Calculated properties

compound  symmetry  theory  result
Y<sub>5</sub>PS<sub>5</sub>  C2/m, no. 12  r²SCAN  C<sub>11</sub> 148 GPa; C<sub>12</sub> 28.3 GPa; C<sub>13</sub> 46.2 GPa; C<sub>22</sub> 205 GPa; C<sub>23</sub> 28.4 GPa; C<sub>33</sub> 158 GPa
CaGe(BO<sub>3</sub>)<sub>2</sub>  R-3, no. 148  r²SCAN  energy above hull (E<sub>hull</sub>) 6 meV atom⁻¹; energy of cohesion 6.14 eV/atom; density 3.82 g/cc
NaScMo2O8 (sodium scandium molybdenum oxide)  P-3m1, trigonal  r²SCAN  atomic volume 15.5 Å³ per atom
La2MgPt6B  R-3m  r²SCAN  ⟨ε<sub>2</sub>^inter⟩ (800–2500 nm) 28
CaBi<sub>2</sub>O<sub>4</sub>  Pnma, no. 62  r²SCAN  Bader volume averaged over Ca sites 12.2 Å³; Bader volume averaged over Bi sites 18.0 Å³; Bader volume averaged over O sites 14.4 Å³
Ag2CuIn  I-4m2  r²SCAN  atomic volume 16.9 Å³ per atom
LaMg<sub>2</sub>AuGa  I4mm, no. 107  r²SCAN  L* 83; CIE 1976 a* coordinate -1; b* 4; C* (CIELAB color) 4
ScPtSi  P-6m2  r²SCAN  ε<sub>2</sub>^inter(0.5 eV) 27; ε<sub>2</sub>^inter(0.75 eV) 17; ε<sub>2</sub>^inter(1 eV) 17; ε<sub>2</sub>^inter(1.25 eV) 18; ε<sub>2</sub>^inter(1.5 eV) 17; ε<sub>2</sub>^inter(2 eV) 11
Hg3Se2F2  I213  HSE  computed minimum direct band gap 2.74 eV; computed energy gap including spin-orbit interaction 2.65 eV; computed spin-orbit-corrected direct band-gap energy 2.75 eV
RbTl<sub>2</sub>ScF<sub>6</sub>  P2<sub>1</sub>/c, no. 14  r²SCAN  ΔH<sub>f</sub> -3.09 eV/atom
CaPdF<sub>5</sub>  Immm, no. 71  r²SCAN  density of states effective mass for electrons 3.0 m_0; effective DOS N<sub>c</sub> (T = 300 K) 1.3e+20 cm^-3; energy difference from the first conduction band to the next with the same spin 0.27 eV; hole effective mass 0.42 m_0; hole DOS mass m<sub>dh</sub> 3.6 m_0; effective density of states for holes at room temperature 1.7e+20 cm^-3
Mg<sub>6</sub>RhIn  R-3m, no. 166  r²SCAN  L* 86; CIE 1976 a* coordinate 2; b* 1; C* (CIELAB color) 2